formula, space group, theory, heat of formation [eV/atom]
silver gold fluoride AgAuF6, R-3, r²SCAN, -1.2
praseodymium iridium oxide Pr3IrO7, Cmcm, r²SCAN, -2.8
NaSc(BH4)4, Cmcm, r²SCAN, -0.3
VO(AsO4), P21/c, r2SCAN+rVV10, -1.9
lanthanum copper cobalt oxide La2CuCoO6, R-3, r2SCAN+U, -2.4
Zn3GaB6PO12, R3m, r²SCAN, -2.2
scandium vanadium oxide ScV2O6, Cm, r2SCAN+U, -2.8
AgBiOSe, P4/nmm, r²SCAN, -0.7
intermetallic MnAu2Zn, Fm-3m, r²SCAN, -0.3
Na2ZnGeO4, Pc, r²SCAN, -1.9
cesium copper oxide CsCuO2, Cmcm, r²SCAN, -1.1
BiScO3 (bismuth scandate), Pnma, r²SCAN, -2.5
NaCu3Ru4O12, Im-3, r²SCAN, -1.1
ScInSe3, Cmc21, r2SCAN+rVV10, -1.3
RbUO2(NO3)3 (rubidium uranyl nitrate), R-3c, r²SCAN, -1.3
Na2MgSiO4, Pc, r²SCAN, -2.7